First-principles data

ferruccite (NaBF$_4$) (#63) | r2SCAN meta-GGA | quadrupole coupling size (B) 0.043 MHz | highest NQR line (B) 0.023 MHz
PbAcO2I (P21/m) | r²SCAN+rVV10 | quadrupole coupling size (I) 91.8 MHz | highest NQR line (I) 24.3 MHz